Formula; Space group; System; Theory; Remark; Result
ordered Sn0.5Ge0.5O2; I4_1md, tetragonal; point defect V_{Sn}; r2SCAN with HSE06 band edges; -; "unpaired electrons (charge +4) 2; unpaired electrons (charge +2) 2"
CsNbB2O6; Pmn2_1, orthorhombic; point defect B_{i}; r2SCAN with HSE06 band edges; -; unpaired electrons (charge +1) 0.00
PdSeO4 (palladium selenate); C2/c, monoclinic; point defect O_{i}; r2SCAN with HSE06 band edges; -; unpaired electrons (charge 0) 2
YOF (yttrium oxyfluoride); Pnma, orthorhombic; point defect C_{O}; r2SCAN with HSE06 band edges; -; unpaired electrons (charge +2) 2
alpha-dibismuth trimolybdenum dodecaoxide; -; point defect Bi_{i}; r2SCAN with HSE06 band edges; further charges may be stable; unpaired electrons (charge +1) 2
ordered In0.25Ga0.75N; Cm, monoclinic; point defect N_{i}; r2SCAN with HSE06 band edges; -; unpaired electrons (charge +3) 0.00
Ba2VN3; Cmce; V vacancy; r2SCAN with HSE06 band edges; further charges may be stable; unpaired electrons (charge -1) 2
Cd2(SO4)(OH)2; C2/c, monoclinic; vanadium-on-Cd substitution; r2SCAN with HSE06 band edges; -; unpaired electrons (charge +3) 0.00
Ruddlesden-Popper Sr2HfO4; -; point defect Hf_{Sr}; r2SCAN with HSE06 band edges; "further charges may be stable; The perfect crystal gains by a distortion that a defect or a carrier set off in another calculation, so it is probably unstable at 0 K, and these numbers are for the undistorted form; From another starting structure this defect rearranged the whole cell, so a lower form exists, its energies are upper limits, and its levels may be wrong"; "unpaired electrons (charge +2) 0.00; unpaired electrons (charge +1) 1; unpaired electrons (charge 0) 0.00"
CsOH·3H2O; P2_1/c, monoclinic; point defect Ba_{Cs}; r2SCAN+rVV10 with HSE06 band edges; -; unpaired electrons (charge -1) 0.00
Ba2InTaO6; Fm-3m; In vacancy; r2SCAN with HSE06 band edges; -; "unpaired electrons (charge 0) 1; unpaired electrons (charge -1) 0.00"
ZnGaON; Pca2_1, orthorhombic; point defect C_{O}; r2SCAN with HSE06 band edges; -; unpaired electrons (charge +4) 0.00
Ti3O3N2; Cm, monoclinic; point defect H_{i}; r2SCAN with HSE06 band edges; -; "unpaired electrons (charge +1) 0.00; unpaired electrons (charge 0) 1; unpaired electrons (charge -1) 0.00"
polar orthorhombic hafnia; Pca2_1, orthorhombic; point defect Ru_{i}; r2SCAN with HSE06 band edges; further charges may be stable; unpaired electrons (charge +1) 1